## CaIn2Se4 [P-42m]
PBEsol+D3(BJ) results
formation energy per atom: -0.8 eV atom⁻¹

## CsKPdSi<sub>2</sub> [P-6m2]
SevenNet-0 (machine-learned potential) results
average volume per atom: 41 Å³ per atom

## monoclinic Sr2UP2O10 [C2/m, No. 12]
LDA+U results
harmonic mean of the directional hole effective masses: 2.789 m0

## EuCo<sub>4</sub>P<sub>3</sub> [P4/mmm]
DFT-PBEsol results
bulk elastic modulus: 132 GPa